We ran PBEsol on Si: silicon with 4 H added, structure 3cc107 and found that its E$_{rel}$ (start = 0) is -2.49 eV.